Tl8Ru8O27 in P-4m2 by r²SCAN -> formation energy -1.06 eV/atom
GdSb17As6TeS35 in P1 by r2SCAN+rVV10 -> bulk elastic modulus 22 GPa
NaGdCuGe24Si32P5 in P1 by r²SCAN (remark: the magnetic order is undecided) -> maximum magnetic moment on an individual atom 7.02 Bohr magnetons, magnetic polarization J 0.06 T, energy change from FM to the most stable non-FM ordering -0.1 meV per magnetic atom
cesium platinum telluride CsPt4Te2 in Cmmm by r²SCAN -> formation energy -0.32 eV/atom
Tl2VO4(AsO4) in Amm2 by HSE06 -> calculated energy band gap 2.59 eV
Sr2YS3 in I4/mmm by GGA-PBEsol -> total magnetic moment per atom 0.00 μ_B/atom
(100) kesterite-type Cu2ZnSiTe4 surface by r²SCAN -> surface formation energy 0.56 J/m^2
BiIn3(BO3)4 in R-3c by r²SCAN -> theoretical density 5.89 g cm⁻³, formation energy with respect to competing phases 23 meV per atom, atomization energy per atom 5.61 eV/atom
tin tungsten oxide SnWO4 in Pnna by DD-r2SCANH with spin-orbit coupling -> DD-r2SCANH minimum direct gap minus fundamental gap 0.02 eV
Ta-Zn-Ga compound TaZn2Ga in P4/mmm by r²SCAN -> volume 14.8 Å3/atom
yttrium aluminum oxide Y3AlO6 in Cmc21 by an estimate of Ce³⁺'s light (r2SCAN+U ΔSCF and a learned potential's force constants) -> estimated Stokes shift for trivalent cerium 0.37 eV, estimated spectral width of each of the two luminescence bands of trivalent cerium at 300 K 256 meV
K2Zr2SnO7 in Pnma by HSE06 -> calculated lowest direct bandgap 4.87 eV, calculated SOC-corrected band gap 4.87 eV
zirconium zinc germanide Zr5ZnGe3 in P63/mcm by LDA -> theoretical density 7.63 g cm⁻³, formation energy with respect to competing phases 24 meV per atom, DOS at the Fermi level 0.63 per eV per atom
LaI2Br in Cmcm by r2SCAN+rVV10 -> formation energy -1.90 eV/atom
corundum-type Mg4Ta2O9 in P-3c1, neutral Ta vacancy defect (VTa), under tantalum-rich conditions by r²SCAN -> defect formation energy 15.96 eV
In4Sb2Te3 in Imm2 by r2SCAN+rVV10 -> volume 35.9 Å3/atom